Simulation summary

crystal & space group & system & theory & remark & result \\
\hline
TlFeS$_{2}$ & C2/m & - & hybrid DFT (HSE06) & not the ground state; doubtful & calculated band gap 0.00 eV \\
HfTi$_{3}$Zn$_{8}$ & P3m1 & neutral Ti monovacancy (next to 4 Ti and 12 Zn), 36 atoms per supercell & DFT (PBEsol) & - & DOS near E$_{F}$ (about ±0.4 eV) 0.726 states/eV per atom; spin polarisation in the vicinity of the Fermi level -8.39 %; cell spin magnetic moment 10.52 Bohr magnetons; maximum site-projected spin moment 1.083 Bohr magnetons \\
TiPdGe & P31m & Si substituting for Pd, 1 in 9 & DFT (r2SCAN) & - & substitution energy E$_{sub}$ 1.71 eV \\
Zr$_{3}$S$_{5}$Te & - & Sb substitutional on S (site 1 of 2) in a sheet, 1-in-20 replacement & hybrid DFT (HSE06) & - & E$_{vac}$ − E$_{F}$ 5.76 eV \\